Simulation summary

r²SCAN gives triclinic Ta3Ni7 (P-1, no. 2) a computed band-gap energy (incl. SOC) of 0.00 eV.